- Tl2PdF3Br (space group Amm2): DFT (PBEsol) (remark: doubtful) orientationally averaged electronic relative permittivity εr,∞ 4.314, long-wavelength index of refraction (isotropic average) 2.077
- intermetallic MoAl2 (space group P6422): HSE06 hybrid DFT (remark: without LO-TO splitting) maximum zone-center phonon frequency (no LO-TO splitting) 369 cm-1